At the r2SCAN level, In3Ga2AlP6 [Pm] (+4.5% shear strain between [010] and [100]) shows an average distance from each atom to its closest neighbor of 2.401 Å, a distance from aluminum to the closest atom in its first coordination shell of 2.350 Å and a distance from Al to its farthest first-shell neighbor of 2.427 Å.
At the HSE06 level, BaBi2Ga2O7 [#155] (keeping the BaBi2Al2O7 lattice) shows an average distance from each atom to its closest neighbor of 1.935 Å and an average Ga-site bond length (4 nearest neighbors) of 1.828 Å.
According to PBEsol, Gd2Mn2O7 [#12] (under uniaxial strain of -3.6% in the [100] direction, other dimensions fixed) has an average distance from each atom to its closest neighbor of 1.840 Å, a distance from gadolinium to the closest atom in its first coordination shell of 2.226 Å and a distance from Gd to its farthest first-shell neighbor of 2.278 Å.
According to r2SCAN, CdPb3S2SeTe [#107] (keeping the MgPb3S2SeTe lattice) has an average distance from each atom to its closest neighbor of 2.813 Å and an average distance from the Cd site to its first coordination shell of 2.634 Å.